Q: What does r2SCAN+U+rVV10 give for CoMoTeO6 [P21212]?
A: The K$_0$ is 71 GPa.

Q: What does r2SCAN give for C14 Laves phase KAu2 [P63/mmc]?
A: The plasma frequency ω$_p$ is 4.87 eV, the RMS Fermi velocity is 9.62 ×10⁵ m/s, the electrical resistivity times electron MFP is 20.3 ×10⁻¹⁶ Ω m², the smallest intraband plasma frequency is 4.84 eV, the maximum Drude plasma frequency is 4.93 eV and the resistivity–mean free path product along the best axis is 20.0 ×10⁻¹⁶ Ω m².

Task: estimate the r2SCAN result for Mg$_3$Sn$_8$Sr$_3$ [Immm].
Answer: interband part of Im ε(ω) at a photon energy of 0.5 eV 83, interband part of Im ε(ω) at a photon energy of 0.75 eV 44, interband part of Im ε(ω) at a photon energy of 1 eV 34, interband part of Im ε(ω) at a photon energy of 1.25 eV 26, interband part of Im ε(ω) at a photon energy of 1.5 eV 19 and interband part of Im ε(ω) at a photon energy of 2 eV 16

Q: What does r2SCAN give for Cu$_2$Te$_2$Tl [I4/mmm]?
A: The average Bader volume per Tl atom is 30.5 Å³, the average Bader volume per Cu atom is 14.3 Å³ and the average Bader volume per Te atom is 33.0 Å³.